Calculated properties

crystal  symmetry  theory  G [GPa]  Young's modulus (Y) [GPa]  Poisson coefficient  ρ_calc [g/cm3]  incompressibility K [GPa]  universal elastic anisotropy index
Rb2MgBr4  I4/mmm  r2SCAN+rVV10  9.0  23.6  0.31  3.66  21.3  1.7
Ir3SrGe2  No. 191  DFT-r2SCAN  94.2  239  0.27  12.6  172  0.07
OsErB2  No. 62  DFT-r2SCAN  140  349  0.24  12.9  224  0.24
In2FeZr6  No. 189  DFT-r2SCAN  48.1  124  0.29  7.08  97.4  0.06